When monoclinic Se2S [No. 5] is calculated with HSE06+D3, the min. optical phonon freq. at Γ (imag. as negative) is 84.53 cm^-1.

When trigonal Mg2YAs2 [No. 164] is calculated with DFT (r2SCAN), the min. optical phonon freq. at Γ (imag. as negative) is 129.0 cm^-1.

We ran DFT (r2SCAN) on triclinic CdGaAlSeS2Te [No. 1] and found that its min. optical phonon freq. at Γ (imag. as negative) is 59.80 cm^-1, its mean clamped-ion dielectric constant is 6.002 and its long-wavelength index of refraction (isotropic average) is 2.450.

When cubic PtRhCu2 [No. 225] is calculated with MACE-MPA-0 (machine-learned potential), the min. optical phonon freq. at Γ (imag. as negative) is 127.9 cm^-1.

When unstrained LaNbO4 (C2/c) is measured, the refractive index is 2.2 (at 589 nm, greatest principal value). When fergusonite LaNbO4 [C2/c] (-0.8% uniaxial strain along [001]) is calculated with DFT (r2SCAN), the min. optical phonon freq. at Γ (imag. as negative) is 98.13 cm^-1, the mean clamped-ion dielectric constant is 4.437 and the long-wavelength index of refraction (isotropic average) is 2.106.

We ran PET-OMat-S (machine-learned potential) on rhombohedral Pd3InSnSe2 [No. 166] and found that its min. optical phonon freq. at Γ (imag. as negative) is 36.91 cm^-1.

When orthorhombic NiMgGa [No. 38] is calculated with DFT-PBEsol, the min. optical phonon freq. at Γ (imag. as negative) is 71.86 cm^-1.

We ran DFT-PBEsol on In5GaAl2O12 [P1] (+1% biaxial strain in the (100) plane) and found that its min. optical phonon freq. at Γ (imag. as negative) is 104.6 cm^-1, its mean clamped-ion dielectric constant is 4.451 and its long-wavelength index of refraction (isotropic average) is 2.110.